First-principles data

C15H15N3O5S in P-1 by r2SCAN+rVV10 shifted to the HSE06 gap -> refractive index n (λ → ∞) 1.76, high-frequency dielectric constant ε_∞ 3.10, n(589 nm) 1.80, static electronic birefringence 0.281, birefringence (λ = 589 nm) 0.317, Abbe number (ν_d) 24
KBiCu2S3 in P-1 by r2SCAN shifted to the HSE06 gap -> refractive index n (λ → ∞) 2.86, high-frequency dielectric constant ε_∞ 8.19, n(589 nm) 3.65, static electronic birefringence 0.397, birefringence (λ = 589 nm) 0.991, threshold energy for direct absorption of 1 per micrometer 1.56 eV
triclinic Rb3TiF6 in P-1, triclinic by r2SCAN+U shifted to the HSE06 gap -> refractive index n (λ → ∞) 1.45, high-frequency dielectric constant ε_∞ 2.11, n(589 nm) 1.46, static electronic birefringence 0.007, birefringence (λ = 589 nm) 0.007, Abbe number (ν_d) 83
rock-salt RbI in Fm-3m, cubic by r2SCAN shifted to the HSE06 gap + SOC -> refractive index n (λ → ∞) 1.70, high-frequency dielectric constant ε_∞ 2.88, n(589 nm) 1.74, Abbe number (ν_d) 26, threshold energy for direct absorption of 1 per micrometer 4.64 eV, calculated absorption edge offset above E_g 0.02 eV [lab value: refractive index = 1.647 (single crystal, at 589 nm, 298 K), electronic permittivity = 2.58 (290 K)]
CsAlH4 in Pnma by r2SCAN shifted to the HSE06 gap -> refractive index n (λ → ∞) 1.58, high-frequency dielectric constant ε_∞ 2.51, n(589 nm) 1.61, static electronic birefringence 0.003, birefringence (λ = 589 nm) 0.003, Abbe number (ν_d) 32
tetragonal Ba4SnAs4 in P42/nmc, tetragonal by r2SCAN+rVV10 shifted to the HSE06 gap -> refractive index n (λ → ∞) 2.96, high-frequency dielectric constant ε_∞ 8.76, n(589 nm) 3.41, static electronic birefringence 0.036, birefringence (λ = 589 nm) 0.181, threshold energy for direct absorption of 1 per micrometer 1.26 eV
rhombohedral RbCmPo2 in R-3m, rhombohedral by r2SCAN+rVV10 shifted to the HSE06 gap -> refractive index n (λ → ∞) 2.70, high-frequency dielectric constant ε_∞ 7.30, n(589 nm) 3.33, static electronic birefringence 0.253, birefringence (λ = 589 nm) 0.725, threshold energy for direct absorption of 1 per micrometer 1.84 eV
monoclinic Ga4TiO8 in C2/m, monoclinic by r2SCAN shifted to the HSE06 gap -> refractive index n (λ → ∞) 1.94, high-frequency dielectric constant ε_∞ 3.76, n(589 nm) 1.98, static electronic birefringence 0.088, birefringence (λ = 589 nm) 0.102, Abbe number (ν_d) 31
RbURuO6 in Imma by r2SCAN shifted to the HSE06 gap -> refractive index n (λ → ∞) 2.45, high-frequency dielectric constant ε_∞ 6.01, n(589 nm) 2.91, static electronic birefringence 0.485, birefringence (λ = 589 nm) 1.034, threshold energy for direct absorption of 1 per micrometer 2.42 eV
monoclinic AgV(SO4)2 in C2/m, monoclinic by r2SCAN+U shifted to the HSE06 gap -> refractive index n (λ → ∞) 1.74, high-frequency dielectric constant ε_∞ 3.01, n(589 nm) 1.77, static electronic birefringence 0.057, birefringence (λ = 589 nm) 0.070, Abbe number (ν_d) 31
trigonal Ac3Cu2GaO9 in P-3m1, trigonal by r2SCAN shifted to the HSE06 gap -> refractive index n (λ → ∞) 2.85, high-frequency dielectric constant ε_∞ 8.11, n(589 nm) 3.88, static electronic birefringence 0.003, birefringence (λ = 589 nm) 0.166, threshold energy for direct absorption of 1 per micrometer 1.70 eV
LiCeEuSe3 in Cmcm by r2SCAN+rVV10 shifted to the HSE06 gap -> refractive index n (λ → ∞) 2.57, high-frequency dielectric constant ε_∞ 6.59, n(589 nm) 2.23, static electronic birefringence 0.151, birefringence (λ = 589 nm) 0.069, threshold energy for direct absorption of 1 per micrometer 1.46 eV